formula, case, method, remark, log10 of the rate constant of crossing the barrier in s⁻¹ (100 °C), log10 of the rate constant of crossing the barrier in s⁻¹ (200 °C), log10 of the rate constant of crossing the barrier in s⁻¹ (300 °C), log10 of the rate constant of crossing the barrier in s⁻¹ (400 °C)
amorphous SiO₂ with a surface OH density of 4.1 nm⁻², "reaction O-H* + O-InEt2* → (O)2InEt* + C2H6 (later ligand exchange; following O-H* + InEt3 → O-InEt2* + C2H6; the grafted In is bonded to one O and one OH of the surface), 1.45 nm² surface cell", transition-state theory on rev-vdW-DF2//r²SCAN+rVV10, r2SCAN+rVV10 missed its lab check on barriers; one patch of a glass that a learned potential made, -3.1, 0.3, 2.6, 4.2